* hexagonal hafnium(IV) carbide (space group No. 186), P63mc (form 2) before relaxation: HSE06@PBE calculated band gap 1.3 eV
* cubic NbCo (space group No. 221), +1% axial strain along [111] at fixed cross-section: AM05 density of states within about 0.4 eV of the Fermi level 1.265 states/eV per atom, largest spin moment on one atom 1.045 μB